Computed values

wolfram in No. 229, W-site Ar impurity at the mixed dislocation (b = 1/2⟨111⟩, character angle 71°), Burgers vector 1/2⟨111⟩, line along ⟨111⟩, glide plane (110), one defect per 8.2 Å of line by DFT-PBEsol => shortest interatomic distance to Ar in the bulk crystal 2.74 angstrom, q_Löwdin(Ar), bulk 0.47 e